formula  symmetry  case  theory  remark  surface energy σ [J/m²]
(100) NbTa5 surface  P2/m  11.3 Å slab  DFT-PBE  doubtful: it includes the strain energy of another functional's geometry  2.9